Computed values

clean Ru(0001) compared with amorphous SiO2 with an OH density of 4.1 nm⁻², initial uptake of bis(cyclopentadienyl)ruthenium after the inhibitor (dimethylamino)trimethylsilane (100 Pa; a full layer wherever it stays), precursor pressure of 10 Pa | transition-state theory on r2SCAN+rVV10 (no better than guessing on published processes) (remark: this method missed its lab check on sticking probabilities; first steps on ideal surfaces, not a film's selectivity; one patch of a glass that a learned potential made; the slab has a lower form; this approach missed its lab check on selectivity; uptake on Ru(0001) may be too high; uptake on SiO2 may be too high) | log10 of the uptake selectivity for Ru(0001) over SiO2 (ratio of rates) at 150 °C 45.0 | log10 of the uptake selectivity for Ru(0001) over SiO2 (ratio of rates) at 250 °C 37.3